Q: What does r²SCAN+SOC give for the neutral V_Bi defect (site 2 of 2) in Bi4InSe7 (P-3m1, no. 164) (supercell of 36 atoms) (remark: doubtful: the average over energy may be far from the value at the Fermi level itself, and can even change the other way)?
A: The electronic DOS in a window of about ±0.4 eV centered on the Fermi energy is 0.373 states/eV per atom.

Q: What does r2SCAN give for a neutral Pt-on-Cu antisite (site 2 of 3) in Pt6AuCu5 (Immm) (36-atom cell)?
A: The electronic DOS in a window of about ±0.4 eV centered on the Fermi energy is 0.923 states/eV per atom.